Computed values

1. AgKSb₂S₄ in C2, No. 5, (1 0 0) facet, 17.1 Å thick film: r2SCANh ionization energy 5.47 eV
2. GeSi2N4 in P21/m, (010) surface, 6.0 Å film: DFT (PBE) ionization energy 6.15 eV
3. InGaO₃ in R3̄, No. 148, (0001) facet, 9.4 Å thick film: DFT (PBEsol) ionization energy 6.42 eV
4. B-tantalum(V) oxide in C2/c, No. 15, (0 0 1) facet, 5.4 Å thick film: DFT (r2SCAN) ionization energy 7.81 eV